Simulation summary

BiCuTe2 [No. 122] by DFT (r2SCAN) => density 6.469 g/cm^3, average nearest-neighbor distance ⟨dNN⟩ 2.704 angstrom, a 6.566 angstrom, cell length c 12.57 angstrom, ⟨dNN⟩ (Bi site, 4-fold coordination) 3.062 angstrom
FeLaC2 [No. 9] by DFT (r2SCAN) => density 6.526 g/cm^3, average nearest-neighbor distance ⟨dNN⟩ 1.873 angstrom, a 5.518 angstrom, unit cell dimension b 5.503 angstrom, cell length c 7.512 angstrom, conventional-cell β 102.5 deg
GaMg2 [No. 190], at 2 GPa by DFT-PBEsol => density 3.460 g/cm^3, average nearest-neighbor distance ⟨dNN⟩ 2.788 angstrom, longest center-to-vertex distance in the Ga coordination polyhedron 2.960 angstrom, ΔV/V -3.759 % [observed: GaMg2 (P-62c) at ambient pressure: density 3.25 g/cm³ (single crystal, X-ray density)]
C16H11ISe [P1] by HSE06+D3 => density 1.930 g/cm^3, average nearest-neighbor distance ⟨dNN⟩ 1.208 angstrom, a 4.135 angstrom, unit cell dimension b 7.639 angstrom, cell length c 11.34 angstrom, d_avg (Se site to first-shell neighbours) 1.787 angstrom